Calculated properties

When I4/mmm Ca4Sb2O(001) on I-42d MgGeP2(110) is calculated with r2SCAN+rVV10 with HSE06 band edges, the valence offset (film less substrate) is 0.80 eV and the conduction offset (film less substrate) is 0.07 eV.
When Fm-3m HfO2(111) on I41/a HfGeO4(112) is calculated with r2SCAN+rVV10, the work of separation is 2.87 J/m², the shortest distance across is 1.81 Å and the interface dipole is -0.43 eV.
We ran DFT-HSE06 on Be in place of Ga at the interface of Pt(001) on GaN(0001) (1.42×10¹⁴ per cm²) (remark: a lone dopant may differ; an idealized interface; the same calculation in r2SCAN failed its lab check on Si and Ge) and found that its energy relative to the main interface site (in place of Ga, in the interior of GaN) is 0.87 eV, its energy relative to the main interface site (in place of Ga, in the third atomic layer of GaN) is 0.23 eV and its energy relative to the main interface site (in place of Ga, in the first atomic layer of GaN) is 0.00 eV.
When La0.5Bi0.5InO3/Ba0.5Sr0.5HfO3 on Ba0.5Sr0.5HfO3(001) is calculated with a dielectric-dependent hybrid+SOC (remark: this method failed a lab check: barrier for electrons), the electron barrier from the first layer into the second is 0.929 eV.
When tetragonal Ag2BaGeS4(001) on cubic CsPbF3(100) is calculated with r2SCAN+rVV10 with HSE06 band edges, the valence offset (film less substrate) is 0.86 eV.
When the polar orthorhombic hafnia-structured ZrO2(100)–Cu3Au(111) interface is calculated with r2SCAN+rVV10 with HSE06 band edges, the electron barrier is 1.51 eV.
We ran a dielectric-dependent hybrid+SOC on the BaSn0.25Ti0.75O3/PbHfO3 interface grown on PbHfO3(001) (remark: this method failed a lab check: barrier for electrons) and found that its electron barrier from the first layer into the second is 0.702 eV.
When Co2Si/O-terminated diamond(001) is calculated with r2SCAN with HSE06 band edges (remark: this method failed its lab check), the electron barrier is 2.57 eV and the hole barrier is 2.72 eV.
When Fm-3m ZrN(100) on Fm-3m Li3Sb(100) is calculated with r2SCAN+rVV10, the shortest distance across is 1.95 Å and the interface dipole is 0.32 eV.
We ran r2SCAN with HSE06 band edges on TiSi/AlN(000-1) (remark: this method failed its lab check) and found that its electron barrier is 2.49 eV and its hole barrier is 3.12 eV.
We ran r2SCAN+rVV10 on Fd-3m Ge(110) on F-43m AlP(110) and found that its valence offset (film less substrate) is 1.71 eV.
We ran r2SCAN with HSE06 band edges on WSi2/CdTe(110) (remark: this method failed a lab check: a barrier's change between two contacts on one III–V crystal; this method failed a lab check: a barrier's change between two nitrides or other such compounds on Si or Ge) and found that its electron barrier is 0.31 eV and its hole barrier is 0.93 eV.
When an amorphous Ta0.9Pr0.1O2.4 gate dielectric on GaN is calculated with r2SCAN with hybrid band edges (remark: a learned potential made the glass; this method failed a lab check: barrier for electrons; 4f levels left out), the electron barrier is 1.342 eV.
When GaIr/amorphous ZrO2 is calculated with DFT-r2SCAN (remark: a learned potential made the glass), the work function of the parted electrode is 4.451 eV and the unrelaxed work of separation is 1.359 J/m².
When I41/a BaMoO4(001) on Fd-3m Ge(100) is calculated with r2SCAN+rVV10 with HSE06 band edges, the valence offset (film less substrate) is -4.82 eV and the conduction offset (film less substrate) is 0.03 eV.
When CuS2/4H-SiC(0001) is calculated with r2SCAN with HSE06 band edges (remark: this method failed its lab check), the electron barrier is 0.70 eV and the hole barrier is 2.44 eV.
We ran r2SCAN+rVV10 on SiC(110) [F-43m]/trigonal Te(10-10) and found that its work of separation is 1.63 J/m², its shortest distance across is 2.24 Å and its interface dipole is 0.31 eV.
When R3m BaTiO3(11-20) on Fm-3m PbS(100) is calculated with r2SCAN+rVV10, the work of separation is 0.53 J/m², the shortest distance across is 2.42 Å and the interface dipole is -0.02 eV.
We ran r2SCAN+rVV10 with HSE06 band edges on orthorhombic GeS(100) with a cubic YSb(100) overlayer (remark: this method failed a lab check: a barrier's change between two metals on one substrate) and found that its electron barrier is 0.86 eV and its hole barrier is 0.83 eV.
We ran DFT-r2SCAN on crystalline IrMo on amorphous HfSiO4 with 7 O/nm² between them (remark: a learned potential made the glass; this method failed its lab check) and found that its effective work function is 5.610 eV.
We ran r2SCAN+rVV10 on cubic Laves phase HfMo2(111)/cubic HfO2(111) and found that its shortest distance across is 2.10 Å and its interface dipole is -0.14 eV.
We ran DFT-r2SCAN on Hf/Ge(111) and found that its interface energy is -0.97 J/m².
We ran r2SCAN+rVV10 on the NaTaO3(001)–Cu(001) interface (remark: this method failed a lab check: a work of adhesion's change between two substrates) and found that its work of separation is 0.92 J/m², its work of adhesion (at most twice the metal's surface energy) is 0.92 J/m² and its contact angle is 123 degrees.
We ran r2SCAN+rVV10 on the Mo2C(111)–Ce(111) interface and found that its spacing is 1.58 Å.